formula; symmetry; case; theory; lattice constant a [angstrom]; c-axis lattice parameter [angstrom]; mass density [g/cc]; nearest-neighbor distance averaged over all atoms [angstrom]; minimum first-shell distance around Pt [angstrom]; distance from platinum to the furthest atom in its first coordination sphere [angstrom]
L10 PdPt; P4/mmm; -1.5% biaxial strain in the (001) plane; DFT-PBEsol; 2.710; 3.983; 17.11; 2.710; 2.710; 2.764